First-principles data

am-InGaZnO4, Ga atom (neighbours O at 1.84, 1.84 and 1.86 Å; nearest metal Zn at 2.80 Å; 1.63 Å from the defect) with the most spin in its sphere at an O vacancy (charge +1; the missing O was bonded to 2 Ga and 2 Zn; nearest metals Ga at 1.6 Å, Zn at 1.9 Å, Zn at 2.4 Å, Ga at 2.4 Å and Zn at 3.5 Å)
functional: LAK on r²SCAN geometries
remark: not checked against measurements; a learned potential made the glass; the isotropic part lacks core polarization; this form is never the stable one in HSE06
A_iso(⁶⁹Ga): 1103 MHz
principal value of A(⁶⁹Ga) with the smallest magnitude: 1037 MHz
principal value of A(⁶⁹Ga) with the second-largest magnitude: 1041 MHz
⁶⁹Ga hyperfine tensor eigenvalue of greatest magnitude: 1230 MHz